Q: What does DFT-PBE give for ordered Ba<sub>0.25</sub>Sr<sub>0.75</sub>FI (I4mm, #107)?
A: The average electron effective mass is 0.35 m_e.

Task: estimate the PBE+D3(BJ) result for a 2D form of SrH<sub>4</sub>O<sub>3</sub> (Pmc2<sub>1</sub>, #26) (2L).
Answer: average electron effective mass 0.52 m_e

Task: estimate the r2SCAN+rVV10 result for a 2D form of brucite-type CdH<sub>2</sub>O<sub>2</sub> (4L).
Answer: average electron effective mass 0.31 m_e

Q: What does DFT-PBE give for a 2D form of ordered W<sub>0.5</sub>Mo<sub>0.5</sub>Se<sub>0.75</sub>S<sub>0.25</sub>Te?
A: The average electron effective mass is 0.66 m_e.

Q: What does DFT-PBE give for aluminum gallium arsenide (AlGa<sub>5</sub>As<sub>6</sub>) (Cm, #8)?
A: The average electron effective mass is 0.03 m_e.

Task: estimate the r2SCAN+D3(BJ) result for tin zinc selenide (SnZnSe<sub>2</sub>) (R3m, #160) (remark: doubtful).
Answer: average electron effective mass 0.37 m_e

Q: What does DFT-PBEsol give for silver bismuth oxide (AgBiO<sub>2</sub>) (Pmc2<sub>1</sub>, #26)?
A: The average electron effective mass is 0.41 m_e.

Q: What does DFT-r2SCAN give for Na3OBr (Pm-3m)?
A: The average electron effective mass is 0.32 m_e.

Q: What does AM05 give for a 2D form of ordered In<sub>0.75</sub>Ga<sub>0.25</sub>Se?
A: The average electron effective mass is 0.17 m_e.

Task: estimate the DFT-PBE result for LuTaO4 (Pc) (remark: doubtful).
Answer: average electron effective mass 1.59 m_e

Q: What does DFT (LDA) give for ordered AlSb<sub>0.75</sub>As<sub>0.25</sub> (P-43m, #215)?
A: The average electron effective mass is 0.17 m_e.

Task: estimate the DFT (LDA) result for Mg2CdSe2S (Cmc21).
Answer: average electron effective mass 0.17 m_e

Q: What does r2SCAN+D3(BJ) give for ordered In<sub>0.5</sub>Ga<sub>0.5</sub>Te (P-6m2, #187)?
A: The average electron effective mass is 0.27 m_e.

Q: What does DFT-PBE give for a sheet of HfZrP2Cl2 (Pm) (1 layer) (remark: doubtful)?
A: The average electron effective mass is 3.99 m_e.

Q: What does DFT-PBE give for ordered Cs<sub>0.5</sub>Li<sub>0.5</sub>Br<sub>0.75</sub>Cl<sub>0.25</sub> (P4mm, #99)?
A: The average electron effective mass is 0.38 m_e.

Q: What does DFT-PBEsol give for ordered Zn<sub>0.5</sub>Cd<sub>1.5</sub>SnO<sub>4</sub> (Pm, #6)?
A: The average electron effective mass is 0.15 m_e.

Task: estimate the revTPSS result for Na6AsPS4Se4 (P1).
Answer: average electron effective mass 0.51 m_e

Task: estimate the PBE+D3 result for SnSiO4 (C2221).
Answer: average electron effective mass 0.55 m_e

Task: estimate the SCAN result for a 2D form of ordered Sn<sub>0.5</sub>Ge<sub>0.5</sub>Se (P2<sub>1</sub>/m, #11) (3L).
Answer: average electron effective mass 0.20 m_e

Q: What does mBJ give for ordered Mg<sub>0.75</sub>Zn<sub>0.125</sub>Cd<sub>0.125</sub>S (P-1, #2) (remark: doubtful)?
A: The average electron effective mass is 0.40 m_e.

Task: estimate the vdW-DF-C09 result for magnesium cadmium chloride (MgCd<sub>2</sub>Cl<sub>6</sub>) (P-31m, #162).
Answer: average electron effective mass 0.38 m_e

Task: estimate the r2SCAN+rVV10 result for Sn<sub>2</sub>PtS<sub>3</sub>Se<sub>3</sub> (Cm, #8).
Answer: average electron effective mass 0.74 m_e

Q: What does PBE+D3(BJ) give for Ga<sub>3</sub>Al<sub>3</sub>AsP<sub>2</sub>Sb<sub>3</sub> (P31m, #157)?
A: The average electron effective mass is 0.18 m_e.

Task: estimate the revTPSS result for a 2D form of indium aluminum gallium selenide (In<sub>3</sub>Al<sub>2</sub>GaSe<sub>6</sub>) (remark: doubtful).
Answer: average electron effective mass 0.64 m_e